Calculated properties

Ba<sub>3</sub>In<sub>2</sub>O<sub>6</sub> in I4/mmm, no. 139, +1.5% uniaxial strain along [100]; DFT (PBEsol); hole mass (harmonic mean over directions): 0.955 m_e; energy relative to the unstrained cell: 0.682 meV/atom; uniaxial stress, positive in tension: 0.925 GPa
CaTiO3 in Amm2; MGGAC; hole mass (harmonic mean over directions): 1.278 m_e
Ca<sub>3</sub>Ga<sub>2</sub>O<sub>6</sub> in I4/mmm, no. 139; DFT-LDA; hole mass (harmonic mean over directions): 1.020 m_e
K<sub>2</sub>NaUI<sub>6</sub> in Fm-3m, no. 225; DFT (PBEsol) (remark: doubtful); hole mass (harmonic mean over directions): 4.814 m_e
2H-BaNiO₃ in P6₃/mmc, hexagonal, -2% biaxial strain in the (11-20) plane; DFT (PBEsol); hole mass (harmonic mean over directions): 1.869 m_e; energy relative to the unstrained cell: 7.761 meV/atom; mean in-plane stress, positive in tension: -4.681 GPa
pyrochlore La<sub>2</sub>Zr<sub>2</sub>O<sub>7</sub>, +2% biaxial strain in the (001) plane; HLE16 (remark: doubtful); hole mass (harmonic mean over directions): 0.963 m_e
RuAsS in P2<sub>1</sub>, no. 4; r2SCAN meta-GGA; hole mass (harmonic mean over directions): 1.039 m_e
NaCl in R3m, no. 160; PBEsol+D3; hole mass (harmonic mean over directions): 2.165 m_e
NaMgScI<sub>6</sub> in P312, no. 149; MN15-L; hole mass (harmonic mean over directions): 1.124 m_e
ZnGaF<sub>5</sub> in Immm, no. 71, -3% uniaxial strain along [100]; PBEsol+D3(BJ) (remark: doubtful); hole mass (harmonic mean over directions): 1.775 m_e
corundum-type In<sub>2</sub>S<sub>3</sub>; GLLB-SC; hole mass (harmonic mean over directions): 0.767 m_e
AgGaSe<sub>2</sub> in P4<sub>2</sub>/m, no. 84, on the lattice of AuGaSe2; DFT (PBEsol); hole mass (harmonic mean over directions): 0.642 m_e; median energy of the optical transitions: 5.070 eV
SbCl5 in P63/mmc; HSE06+D3 (remark: doubtful); hole mass (harmonic mean over directions): 4.632 m_e
monoclinic PbN₃Cl in P2₁/m, monoclinic; MS1 (remark: doubtful); hole mass (harmonic mean over directions): 0.910 m_e
brownmillerite-type Sr<sub>2</sub>In<sub>2</sub>O<sub>5</sub>, -0.8% biaxial strain in the (100) plane; r2SCAN meta-GGA (remark: doubtful); hole mass (harmonic mean over directions): 0.729 m_e
ScInTeS<sub>5</sub> in P1, no. 1, on the lattice of InGaTeS5; DFT (PBEsol); hole mass (harmonic mean over directions): 1.700 m_e